First-principles data

1. a-InGaZnO4 (cooling rate 270 K/ps), O atom (bonded to 2 In and 2 Ga; 3.96 Å from the defect) at interstitial H (charge -1; as a hydroxyl; nearest metals Ga at 2.5 Å, Ga at 2.6 Å, Zn at 2.6 Å, In at 2.7 Å and Ga at 2.8 Å): LAK on r²SCAN geometries (remark: such values missed their lab check; a learned potential made the glass; it may ionize in a larger cell; metals trap two of the electrons, and in HSE06 such forms are almost never as stable as charge +1; includes a lasting rearrangement of the glass) ¹⁷O quadrupole coupling constant (C_Q) 5.14 MHz